Simulation summary

* CoPtB<sub>2</sub> (C2/m): r2SCAN elastic Debye temperature 294.8 K
* V5GaAl2 (I4/mmm), (100) surface, 9.1 Å film: r2SCAN mean distance to the nearest neighbour 2.557 Å, distance between the film's outermost nuclei 7.651 Å, shortest distance between two atoms 2.476 Å